r2SCAN run on Sr₂(SO₃)(SO₄) (space group Cm), at 300 K finished: κL along a in a single 100 nm grain = 1.6 W m-1 K-1, κL along b in a single 100 nm grain = 1.7 W m-1 K-1, grain-interior phonon thermal conductivity parallel to c at 100 nm grain size = 2.1 W m-1 K-1
r2SCAN run on NbRuRhPt (space group Pmmm) finished: asymmetry parameter of the electric field gradient at Nb = 0.32, asymmetry parameter of the electric field gradient at Ru = 0.04
r2SCAN run on Ca5Pd2Au2 (space group Cmce), 197Au Mössbauer spectrum finished: quadrupolar splitting for Au = 0.20 mm/s, principal EFG component Vzz at the Au site = 1.85 ×10²¹ V/m², asymmetry parameter of the electric field gradient at Au = 0.29
r2SCAN+rVV10 run on C4H4O4N2 (space group P21/c) finished: one-dimensional r.m.s. amplitude of vibration of carbon atoms at 0 K = 0.070 Å, one-dimensional r.m.s. amplitude of vibration of hydrogen atoms at 0 K = 0.141 Å, one-dimensional r.m.s. amplitude of vibration of oxygen atoms at 0 K = 0.086 Å, one-dimensional r.m.s. amplitude of vibration of nitrogen atoms at 0 K = 0.067 Å